* 1L-SnSe2 on polar 1L-In2Te3 (α-In2Se3 type), 2×2 on √3×√3 cells, rotated by 30°, the polar layer strained to fit, the polar layer's dipole away from SnSe2, which lies on its sixfold side: rev-vdW-DF2 (remark: not checked against measurements) CBM of SnSe2 relative to the CBM of the polar layer -0.114 eV, E_CB of SnSe2 on the vacuum scale (zero in the vacuum beneath the polar layer) -4.559 eV